Simulation summary

HSE06 run on EuGa2Al2 [I4/mmm, no. 139] finished: computed band-gap energy = 0.0 eV
rVV10 run on NbSnTeS2Se [Cm, no. 8] finished: DOS near EF (about ±0.4 eV) = 0.384 states/eV per atom, Γ-point frequency of the computational cell's topmost phonon branch = 375.5 cm^-1
HSE06 run on MgNbZn2 [P4/mmm], (110) surface, 8.3 Å film (remark: doubtful: it includes the strain energy of another functional's geometry) finished: specific surface energy = 1.4 J m-2
PBEsol run on Sc4InSnC2 [P-6m2] (remark: without LO-TO splitting) finished: highest Γ-point phonon frequency = 545 cm^-1
HSE06+D3 run on ZrS2I2 [P-1, no. 2] finished: lattice constant a = 7.169 Å, cell parameter along the b axis = 7.186 Å, lattice constant c = 8.020 Å, density ρ = 4.279 g/cm3, mean nearest-neighbour distance = 2.509 Å, mean spacing of neighbouring layers = 7.044 Å
r2SCAN run on Li7NbO6 [R3], neutral Nb interstitial, 28-atom cell finished: M_tot per cell = 1 μ_B, maximum atom-resolved spin moment = 0.951 μ_B
HSE06 run on L12 Fe3Pt [Pm-3m], Si substituting for Pt, 1 in 8 finished: DOS near EF (about ±0.4 eV) = 0.545 states/eV per atom, electron spin polarization in an energy window around EF = -65.13 %, maximum atom-resolved spin moment = 3.211 μ_B
MS-B86bl run on L10 VRh, (101) surface, 6.5 Å thick finished: workfunction = 4.6 eV
HSE06 run on ordered In0.4Al0.4Ga0.2As0.8Sb0.2 [Imm2, no. 44] finished: computed band-gap energy = 1.3 eV
OFR2 run on Hf6PtIn2 [P-62m], neutral In-on-Hf antisite (14-fold site), 27-atom cell, from the pure elements (remark: doubtful: it includes the strain energy of another functional's geometry) finished: formation energy = 0.3 eV
r2SCAN run on Pt5Pd7 [Cm], Ni substituting for Pd (site 4 of 7), 1 in 21 (remark: doubtful: two programs disagree under PBEsol) finished: M_tot per cell = 12.26 μ_B, maximum atom-resolved spin moment = 1.261 μ_B
PBEsol run on Sc3Ru2Cu [P4/mmm, no. 123], (110) surface, 9.1 Å thick finished: specific surface energy = 1.9 J m-2
HSE06 run on NiBiAsO5 [P-1, no. 2], Co-on-Ni substitution (Co_{Ni}), 1 out of 4 finished: computed widest DOS gap near the Fermi level EF = 3.972 eV, computed HOMO-LUMO gap = 3.972 eV, M_tot per cell = 9 μ_B, maximum atom-resolved spin moment = 2.693 μ_B
HSE06 run on La2Pt3NiSi4 [P-4m2, no. 115] finished: DOS near EF (about ±0.4 eV) = 0.407 states/eV per atom
PBEsol run on SrRh6SiAs3 [P-6m2], neutral As interstitial, 33-atom cell, from the pure elements finished: formation energy = 4.4 eV
HLE16 run on PbFe2HfO6 [Amm2], H substituting for O (next to 1 Fe and 1 Hf), 5.56% H (remark: not the ground state) finished: M_tot per cell = 29 μ_B, maximum atom-resolved spin moment = 3.920 μ_B
r2SCAN run on Ga2Al5As2Sb5 [R3m, no. 160], neutral antisite Al on the Sb sublattice (Al_{Sb}) (site 2 of 5), supercell size: 42 atoms (remark: doubtful: the moment doesn't fit the electron count, so bands are partly filled on this k-mesh) finished: M_tot per cell = 0.761 μ_B, maximum atom-resolved spin moment = 0.125 μ_B
WC run on RuCuGa2 [P4/mmm, no. 123], (110) surface, 8.8 Å thick (remark: doubtful: it includes the strain energy of another functional's geometry) finished: specific surface energy = 1.4 J m-2
PBEsol run on ScZrPd6 [P4/mmm, no. 123], Ti-on-Zr substitution (Ti_{Zr}), 1 out of 4 (remark: doubtful) finished: DOS near EF (about ±0.4 eV) = 0.397 states/eV per atom
PBEsol run on Hf2NiGe2 [C2/m], (001) surface, 8.5 Å film finished: specific surface energy = 2.0 J m-2
LDA run on MgCu2In [P63/mmc] finished: DOS near EF (about ±0.2 eV) = 0.280 states/eV per atom
r2SCAN+rVV10 run on LaRhSn5 [P4/mmm], In substituting for Sn (11-fold site), 1 in 20 (remark: doubtful: the cells may differ in a second way, such as a distortion that only some of them made, so their differences needn't come from the stated change) finished: DOS near EF (about ±0.4 eV) = 0.405 states/eV per atom
M05 run on ordered ZnSe0.6Te0.4 [R3m, no. 160] finished: computed widest DOS gap near the Fermi level EF = 2.335 eV, computed HOMO-LUMO gap = 2.335 eV
PET-MAD-S 1.6 (machine-learned potential) run on BaIrIn2 [R3m] finished: bulk modulus B0 = 53 GPa
HSE06 run on Hf5Si3 [P6_3/mcm, no. 193], Pb-on-Si substitution (Pb_{Si}), 1 out of 12 (remark: doubtful: it includes the strain energy of another functional's geometry) finished: substitutional energy = 2.2 eV
r2SCAN run on RbVCl6 [C2/m, no. 12], (010) surface, 13.8 Å thick finished: specific surface energy = 0.1 J m-2
PBEsol run on TaAu5 [Amm2, no. 38], neutral Au vacancy (V_{Au}) (site 3 of 5), supercell size: 36 atoms finished: DOS near EF (about ±0.4 eV) = 0.500 states/eV per atom
r2SCAN run on Pd14ZnAs [Amm2], neutral Zn-on-Pd antisite (site 1 of 7), 32-atom cell finished: mean radial shift ⟨Δr⟩ of the defect's first neighbours (negative if inward) = -0.029 Å, max. displacement of host atoms = 0.080 Å
LDA run on Zr3ZnIn2 [P4/mmm, no. 123], neutral O at an interstitial site (O_{i}), supercell size: 24 atoms finished: DOS near EF (about ±0.4 eV) = 0.680 states/eV per atom
HSE06 run on MgHfPt14 [P4/mmm, no. 123], neutral B at an interstitial site (B_{i}), 32-atom cell, μi = μi(pure element) (remark: doubtful: it includes the strain energy of another functional's geometry) finished: formation energy = -0.8 eV
PET-OMat-S (machine-learned potential) run on Mg14InBi [P-6m2, no. 187], neutral Mg vacancy (V_{Mg}) (next to 1 Bi, 1 In and 10 Mg), 48-atom cell, μi = μi(pure element) finished: formation energy = 0.5 eV
HSE06 run on InCr4CoSe8 [I-4m2], As substituting for Se (next to 3 Cr and 1 In), 1 in 16 finished: substitutional energy = 0.6 eV